Computed values

Compound & Case & Method & Remark & Result \\
\hline
O vacancy with added F near the interface of SiO$_{2}$ on the polar faces of 4H-SiC & 0.7 Å from interface 2 on the amorphous SiO$_{2}$ side, C-face (000-1) 4H-SiC/SiO$_{2}$ interface & DFT-HSE06 & one site in one model; its depth differs with its charge & spin-only total magnetic moment of the supercell, charge state 0 1 Bohr magnetons; shortest interatomic distance from the F atom to a bonded neighbour, Si, charge state 0 1.566 Å; q$_{IAO}$(F), charge state 0 -0.53 e; largest Hirshfeld-projected spin on any one atom, an C atom, charge state 0 0.61 Bohr magnetons \\
an O vacancy near the interface of HfO2/SiO2 on Si(001) (model 2) & 3.7 Å into the amorphous HfO2 from interface 3, the second interface of SiO2 with HfO2, at a site bonded to 3 Hf & DFT-HSE06 & one site in one model & spin-only total magnetic moment of the supercell, charge state +1 1 Bohr magnetons; minimum hafnium–hafnium separation across the vacancy in the +1 charge state 3.48 Å; largest Hirshfeld-projected spin on any one atom, an Hf atom, charge state +1 0.24 Bohr magnetons \\
O_i near the SiO$_{2}$/Si$_{0.75}$Ge$_{0.25}$(110) interface, Si$_{0.75}$Ge$_{0.25}$ strained to Si & 0.3 Å into the amorphous SiO2 from interface 1, bonded to 2 Si at charge 0 & DFT-HSE06 & one site in one model; the defect moves or rebonds away from this site & spin-only total magnetic moment of the supercell, charge state 0 0.00 Bohr magnetons; shortest interatomic distance from the O atom to a bonded neighbour, Si, charge state 0 1.600 Å; q$_{IAO}$(O), charge state 0 -0.92 e \\
an N vacancy near the interface of Si3N4 on GaN(1-100) & 3.5 Å into the amorphous Si3N4 from interface 2, at a site bonded to 3 Si & DFT-HSE06 & one site in one model & spin-only total magnetic moment of the supercell, charge state +1 0.00 Bohr magnetons; minimum silicon–silicon separation across the vacancy in the +1 charge state 2.38 Å \\
Sr dissolved interstitially in a-Si:H with 10% H & charge 0 e, most stable site in each amorphous cell, cell-averaged & DFT-r2SCAN & a learned potential made the glass & total magnetization 0.0 Bohr magnetons \\
one C atom on free-standing graphene with a six-atom hole (one ring) whose 6 rim atoms each carry one H & at the transition state for passing through & r²SCAN+rVV10 & changing places with one of the sheet's atoms may be far easier & total spin moment M$_{s}$ 0.00 Bohr magnetons \\
O vacancy in the vicinity of the a-Al$_{2}$O$_{3}$/a-ZrO$_{2}$ interface & within a-ZrO$_{2}$, 3.2 Å beyond interface 1, first shell of 3 Zr & DFT-HSE06 & one site in one model & spin-only total magnetic moment of the supercell, charge state +1 1 Bohr magnetons; minimum zirconium–zirconium separation across the vacancy in the +1 charge state 3.28 Å; largest Hirshfeld-projected spin on any one atom, an Zr atom, charge state +1 0.31 Bohr magnetons \\
Zn_Al near the a-Al$_{2}$O$_{3}$/a-InGa$_{3}$Zn$_{2}$O$_{8}$ interface & within a-Al$_{2}$O$_{3}$, 0.7 Å beyond interface 1, first shell of 6 O & DFT-HSE06 & one site in one model & spin-only total magnetic moment of the supercell, charge state +1 0.00 Bohr magnetons; shortest interatomic distance from the Zn atom to a bonded neighbour, O, charge state +1 1.917 Å; q$_{IAO}$(Zn), charge state +1 1.56 e \\
P substituting for In near the interface of Al$_{2}$O$_{3}$ with In-terminated InP(001) & depth 3.0 Å into InP from interface 1 (top cation-terminated InP(001)/Al$_{2}$O$_{3}$ interface), bonded to 4 P & DFT-HSE06 & one site in one model & spin-only total magnetic moment of the supercell, charge state 0 0.00 Bohr magnetons; shortest interatomic distance from the P atom to a bonded neighbor, P, charge state 0 2.169 Å; q$_{IAO}$(P), charge state 0 0.10 e \\
O vacancy with added 2 F near the interface of SiO2 on Si0.5Ge0.5(001) strained to Si & at a depth of 0.3 Å in the Si$_{0.5}$Ge$_{0.5}$ from interface 1 & DFT-HSE06 & one site in one model & spin-only total magnetic moment of the supercell, charge state 0 0.00 Bohr magnetons \\
interstitial titanium impurity in amorphous hydrogenated silicon-rich nitride (SiN:H, 13% H) & charge +1 e, most stable site in each amorphous cell, cell-averaged & DFT-r2SCAN & the glass is a bond-switching model & total magnetization 1 Bohr magnetons \\
substitutional Mg at the Ga dangling-bond site (three N neighbours) near the interface between SiO$_{2}$ and the polar faces of Al$_{0.25}$Ga$_{0.75}$N & interface 1: metal-face Al$_{0.25}$Ga$_{0.75}$N(0001)/SiO$_{2}$, 0.6 Å into Al$_{0.25}$Ga$_{0.75}$N & DFT-HSE06 & one site in one model & spin-only total magnetic moment of the supercell, charge state +1 1 Bohr magnetons; shortest interatomic distance from the Mg atom to a bonded neighbour, O, charge state +1 2.058 Å; q$_{IAO}$(Mg), charge state +1 1.66 e; largest Hirshfeld-projected spin on any one atom, an N atom, charge state +1 0.73 Bohr magnetons \\
near-interface V_O–F defect in an a-Al$_{2}$O$_{3}$/ML WSe$_{2}$ stack & 1.7 Å deep in a-Al$_{2}$O$_{3}$, measured from interface 1 & HSE06+D3(BJ) & one site in one model & spin-only total magnetic moment of the supercell, charge state 0 1 Bohr magnetons; shortest interatomic distance from the F atom to a bonded neighbour, Al, charge state 0 1.757 Å; q$_{IAO}$(F), charge state 0 -0.48 e; largest Hirshfeld-projected spin on any one atom, an W atom, charge state 0 0.37 Bohr magnetons \\
one Se atom on free-standing graphene with a single C vacancy whose 3 rim atoms are replaced by N & at its landing site & RPBE-D3(0) on r²SCAN+rVV10 geometries & - & total spin moment M$_{s}$ 1 Bohr magnetons \\
aluminum substituting for indium together with added fluorine near the amorphous HfO$_{2}$/amorphous In$_{2}$O$_{3}$ interface & 0.3 Å deep in a-In$_{2}$O$_{3}$, measured from interface 1 & DFT-HSE06 & one site in one model; the passivant doesn't stay bonded at the defect; its depth differs with its charge & spin-only total magnetic moment of the supercell, charge state +1 0.00 Bohr magnetons \\
near-interface O vacancy complexed with 2 F atoms at Al$_{2}$O$_{3}$/In$_{0.5}$Ga$_{0.5}$As(110) & 0.3 Å inside the amorphous Al$_{2}$O$_{3}$ layer, measured from interface 1 with the upper (110) face of In$_{0.5}$Ga$_{0.5}$As & DFT-HSE06 & one site in one model & spin-only total magnetic moment of the supercell, charge state 0 0.00 Bohr magnetons \\